Calculated properties

Q: What does r²SCAN + SOC give for electrons in SrTiF6 (Fm-3m) (remark: The electrons are so heavy that they may hop rather than move in bands, which the calculation assumes)?
A: The Seebeck coefficient at 300 K and a carrier concentration of 1e+18 cm⁻³ is -834 μV/K, the Seebeck coefficient at 300 K and a carrier concentration of 1e+19 cm⁻³ is -635 μV/K, the Seebeck coefficient at 300 K and a carrier concentration of 1e+20 cm⁻³ is -437 μV/K and the Seebeck coefficient at 300 K and a carrier concentration of 1e+21 cm⁻³ is -238 μV/K.

Q: What does HSE06 + SOC give for electrons in barytocalcite barium calcium carbonate?
A: The Seebeck coefficient at 300 K and a carrier concentration of 1e+18 cm⁻³ is -628 μV/K, the Seebeck coefficient at 300 K and a carrier concentration of 1e+19 cm⁻³ is -430 μV/K, the Seebeck coefficient at 300 K and a carrier concentration of 1e+20 cm⁻³ is -238 μV/K and the Seebeck coefficient at 300 K and a carrier concentration of 1e+21 cm⁻³ is -77 μV/K.

Q: What does HSE06 + SOC give for electrons in Bi₂SiO₅ (bismuth metasilicate) (C2/c, no. 15)?
A: The Seebeck coefficient at 300 K and a carrier concentration of 1e+18 cm⁻³ is -592 μV/K, the Seebeck coefficient at 300 K and a carrier concentration of 1e+19 cm⁻³ is -394 μV/K, the Seebeck coefficient at 300 K and a carrier concentration of 1e+20 cm⁻³ is -205 μV/K and the Seebeck coefficient at 300 K and a carrier concentration of 1e+21 cm⁻³ is -54 μV/K.

Task: estimate the r²SCAN + SOC result for holes in Tl₂GeS₃ (P1̄, no. 2).
Answer: Seebeck coefficient at 300 K and a carrier concentration of 1e+18 cm⁻³ 561 μV/K, Seebeck coefficient at 300 K and a carrier concentration of 1e+19 cm⁻³ 364 μV/K, Seebeck coefficient at 300 K and a carrier concentration of 1e+20 cm⁻³ 184 μV/K and Seebeck coefficient at 300 K and a carrier concentration of 1e+21 cm⁻³ 58 μV/K